Simulation summary

[DFT (r2SCAN)] hafnium tantalum ruthenium oxide (HfTaRu2O8) (C2/m): ρ_calc = 8.351 g cm⁻³, ⟨d_NN⟩ = 2.004 Å, cell length a = 9.307 Å, b lattice parameter = 6.340 Å, unit-cell edge length c = 4.648 Å, β angle of the conventional unit cell = 90.20 deg
[DFT-PBE] barium calcium zirconium oxide (BaCaZr2O6) (P4/mmm): cell length a = 4.184 Å, unit-cell edge length c = 8.363 Å, ρ_calc = 5.171 g cm⁻³, ⟨d_NN⟩ = 2.249 Å, average distance between Ca and its 12 nearest neighbours = 2.915 Å
[WC] ordered Ge1.5Si1.5N4 (Cc), neutral N monovacancy (VN) (site 8 of 8), 28-site supercell (remark: doubtful): total magnetization of the cell = 0.500 μB, max. atomic spin moment m_s = 0.138 μB
[DFT-PBE] ordered Cs0.5K0.5F (P4/mmm): theoretical maximum gap around the Fermi energy = 4.970 eV, theoretical energy gap between occupied and unoccupied states = 4.970 eV
[DFT-PBEsol] KNi2Se2 (I4/mmm), Mg substituting for Ni, 1 in 10: DOS near E_F (about ±0.4 eV) = 0.948 states/eV per atom
[DFT-PBEsol] InNbO4 (P2/c), (001) surface, 7.7 Å film: surface energy σ = 1.32 J/m^2
[DFT-PBE] ordered HgSe0.4Te0.6 (C2), (100)-oriented surface, 20.5 Å thick film: surface energy σ = 0.20 J/m^2
[DFT-PBEsol] Ta6CN2 (P312): formation energy = -0.94 eV/atom